{"compound": "CaBiI", "space_group": "Cmcm", "method": "r²SCAN+rVV10", "density ρ [g/cc]": 5.71, "decomposition energy (negative if stable) [meV/atom]": 86, "cohesive energy per atom [eV/atom]": 3.22, "DOS at EF [per eV per atom]": 0.20}
{"compound": "La2YbTh", "space_group": "P4/mmm", "method": "PBEsol with the coupling to phonons", "Sommerfeld coefficient [mJ/(mol K²)]": 25.70}
{"compound": "sodium tantalate", "space_group": "R3m", "experiment": "NaTaO3 (phase not stated): band gap = 4.0 eV (powder, NiO-loaded photocatalyst)", "method": "DD-r²SCANH with spin-orbit coupling", "calculated energy band gap [eV]": 4.56}
{"compound": "Ca2CdSb2", "space_group": "Cmc21", "method": "r²SCAN+rVV10", "εs": 22.4}
{"compound": "Cs3GaTe3", "space_group": "P63/m", "method": "r²SCAN", "density ρ [g/cc]": 3.59, "cohesive energy per atom [eV/atom]": 2.73}
{"compound": "ordered Li2Hf0.5Ti0.5N2", "space_group": "P2/m", "method": "r²SCAN", "average volume per atom [Å3/atom]": 9.3}
{"compound": "ordered Zr0.75Ti0.25O2", "space_group": "Fmm2", "method": "r²SCAN", "ε∞": 5.26, "lowest optical phonon frequency ω_opt(Γ) [cm^-1]": 89, "highest optical phonon frequency for q → 0 including the nonanalytic term [cm^-1]": 801, "average polar-mode frequency ⟨ω⟩ [cm^-1]": 125}
{"compound": "K2Ta3O4F9", "space_group": "P-6m2", "method": "r²SCAN", "net spin moment [μ_B/atom]": 0.00}
{"compound": "GaSn2Br5", "space_group": "P21/c", "method": "HSE", "calculated direct gap Eg^dir [eV]": 2.55}
{"compound": "ScGeS3", "space_group": "R-3", "method": "LDA", "average volume per atom [Å3/atom]": 20.4}
{"compound": "polonium tetrachloride", "space_group": "I41/amd", "method": "r²SCAN+rVV10", "average volume per atom [Å3/atom]": 25.4}
{"compound": "HgSn(BO3)2", "space_group": "R-3", "method": "r²SCAN", "density ρ [g/cc]": 6.57, "decomposition energy (negative if stable) [meV/atom]": 3, "cohesive energy per atom [eV/atom]": 5.24}
{"compound": "NaAlSeS", "space_group": "Cc", "method": "r²SCAN, of the electrons alone, at long wavelengths", "n_max − n_min": 0.051, "refr. index": 2.024}
{"compound": "mercury(II) bromide iodide", "space_group": "Pmmn", "method": "r²SCAN+rVV10", "average volume per atom [Å3/atom]": 36.2}
{"compound": "InTa2S4", "space_group": "P3m1", "method": "r²SCAN+rVV10", "spin polarization of the current (negative for minority spin) [%]": 0.0, "root mean square Fermi velocity [10⁵ m/s]": 5.05, "smallest principal plasma frequency [eV]": 1.92, "ρ0λ [10⁻¹⁶ Ω m²]": 17.9, "(ρλ)_min (best transport axis) [10⁻¹⁶ Ω m²]": 13.4, "product of bulk resistivity and mean free path along the least favourable axis [10⁻¹⁶ Ω m²]": 55.0}
{"compound": "Na3Y(BO3)2", "space_group": "P21/c", "method": "r²SCAN", "calculated direct gap Eg^dir [eV]": 4.47}
{"compound": "WMnSb", "space_group": "F-43m", "method": "r²SCAN", "density ρ [g/cc]": 11.84, "decomposition energy (negative if stable) [meV/atom]": 413, "cohesive energy per atom [eV/atom]": 4.32}
{"compound": "Li6NiZn2Si3", "space_group": "Imm2", "method": "r²SCAN", "net spin moment [μ_B/atom]": 0.00}
{"compound": "sodium lanthanum titanate", "space_group": "R32", "method": "rev-vdW-DF2", "average volume per atom [Å3/atom]": 11.6}
{"compound": "Rb2SeBr4", "space_group": "P4/mmm", "method": "HSE", "calculated energy band gap [eV]": 2.44}
{"compound": "PdH", "space_group": "Fm-3m", "method": "phonons alone in PBEsol, at 300 K", "electron mean free path at 300 K [nm]": 2.0}
{"compound": "sodium tetrachloropalladate", "space_group": "P4/mmm", "method": "the Bethe-Salpeter equation (on r²SCAN's bands)", "Eb^BSE (lowest singlet exciton) [eV]": 1.805, "ΔEST [meV]": 603.3}
{"compound": "Ra2P2Se6", "space_group": "R-3m", "method": "G0W0 from r²SCAN (with r²SCAN's spin-orbit coupling added)", "calculated minimum direct band gap (G0W0+SOC) [eV]": 2.62, "calculated difference between the direct and fundamental band gaps (G0W0+SOC) [eV]": 0.29}
{"compound": "In3TaTe4", "space_group": "I-43m", "method": "an independent-particle absorption spectrum (r²SCAN, shifted to HSE06's gap)", "absorption onset (α = 1 μm⁻¹) [eV]": 1.67, "high-frequency dielectric constant ε∞ in the independent-particle approximation": 11.41, "polarization anisotropy of the absorption onset [eV]": 0.00, "calculated absorption onset relative to the band gap [eV]": 0.19}
{"compound": "Ra3Au2", "space_group": "C2/m", "method": "r²SCAN", "net spin moment [μ_B/atom]": 0.00}
{"compound": "Mg2Ir5B2As", "space_group": "P4/mbm", "method": "GGA-PBEsol", "fully quasi-harmonic average linear thermal expansivity at 300 K using the PBEsol functional [10⁻⁶/K]": 9.0, "fraction of the positive thermal expansion canceled by negative-Grüneisen modes at 300 K (PBEsol) [%]": 0.0}
{"compound": "yttrium bromide", "space_group": "Cmcm", "method": "HSE06+D3", "average volume per atom [Å3/atom]": 27.3}
{"compound": "AcPdSn", "space_group": "Pnma", "method": "r²SCAN", "net spin moment [μ_B/atom]": 0.00}
{"compound": "CsLiCd2Bi2", "space_group": "P-3m1", "system": "temperature: 300, doping: 20", "method": "r²SCAN with spin-orbit coupling", "electron conductivity effective mass m*c (n = 10²⁰ cm⁻³, T = 300 K) [m₀]": 0.19, "conductivity effective mass at a hole concentration of 10²⁰ cm⁻³ and 300 K [m₀]": 0.32, "p-type PF_max (300 K, τ = 10 fs) [μW/(cm K²)]": 18.0, "best-axis power factor S²σ at optimal hole doping at 300 K for a relaxation time of 10 fs [μW/(cm K²)]": 25.0}
{"compound": "ThSe2", "space_group": "Pnma", "method": "rev-vdW-DF2", "net spin moment [μ_B/atom]": 0.00}
{"compound": "Sr3PbO4", "space_group": "R3m", "method": "HSE", "calculated energy band gap [eV]": 2.88}
{"compound": "Tc2RuC", "space_group": "P-3m1", "method": "r²SCAN", "average volume per atom [Å3/atom]": 11.9}